Simulation summary

diamond cubic Si, substitutional W atom (W<sub>Si</sub>), neutral, 2 unpaired electrons | PBEsol (remark: from a small supercell, whose images affect the defect strongly) | distance from W to Si (the 4 nearest Si): 2.42 Å | stretching force constant between W and Si (the 4 nearest Si): 10.6 eV/Å²
4H-SiC, W substitutional on C (W<sub>C</sub>), 4H polytype, hexagonal (h) C site, neutral, W relaxed off the site, like an interstitial beside a vacancy | PBEsol (remark: from a small supercell, whose images affect the defect strongly) | distance from W to Si (the 4th nearest Si among the neighbors of W and of its starting site): 2.68 Å | stretching force constant between W and Si (the 4th nearest Si among the neighbors of W and of its starting site): 0.9 eV/Å²
zinc-blende GeSi, W substitutional on Ge (W<sub>Ge</sub>), ordered model, neutral, 2 unpaired electrons | PBEsol (remark: from a small supercell, whose images affect the defect strongly) | distance from W to Si (the 4 nearest Si): 2.42 Å | stretching force constant between W and Si (the 4 nearest Si): 10.5 eV/Å²